tin lead silicide SnPbSi₆ [R3m, rhombohedral] / r2SCAN / elastic constant C44: 42.83 GPa / Poisson's ratio (Hill average): 0.236 / longitudinal speed of sound in a polycrystal: 5.620 km/s / transverse speed of sound in a polycrystal: 3.304 km/s / elastic Debye temperature: 379.2 K
lithium hafnium oxide Li₂Hf₂O₅ [P4/mmm, tetragonal] / PBE / density: 6.107 g/cm³ / mean distance to the nearest neighbour: 2.150 Å / lattice constant a: 3.947 Å / lattice constant c: 7.871 Å / mean distance from the Li site to its first shell of neighbours: 2.983 Å